When Sn2AlKF8 (space group P-1) is calculated with r2SCAN, the calculated least direct gap is 4.48 eV and the calculated band gap with spin-orbit coupling is 4.29 eV.

When RbNa2PO4 (space group I-42m) is calculated with HSE06, the calculated least direct gap is 6.10 eV and the calculated band gap with spin-orbit coupling is 6.02 eV.

When HfIn2I6 (space group R-3) is calculated with HSE06, the calculated least direct gap is 2.57 eV, the calculated band gap with spin-orbit coupling is 2.36 eV and the calculated least direct gap with spin-orbit coupling is 2.49 eV.

When ordered K0.2Na0.8F (space group C2/m) is calculated with HSE06, the calculated least direct gap is 8.41 eV and the calculated band gap with spin-orbit coupling is 8.39 eV.

When Sr3B2N4 (space group P212121) is calculated with HSE06, the calculated least direct gap is 3.97 eV and the calculated band gap with spin-orbit coupling is 3.93 eV.

We ran HSE06 on AlGaMgS4 (space group I-4) and found that its calculated least direct gap is 4.25 eV and its calculated band gap with spin-orbit coupling is 4.23 eV.

We ran HSE06 on TaGaOBr4 (space group C2) and found that its calculated least direct gap is 2.37 eV, its calculated band gap with spin-orbit coupling is 1.90 eV and its calculated least direct gap with spin-orbit coupling is 2.26 eV.

When Rb2KTmF6 (space group C2/m) is calculated with HSE06 (remark: 4f levels left out), the calculated least direct gap is 8.66 eV.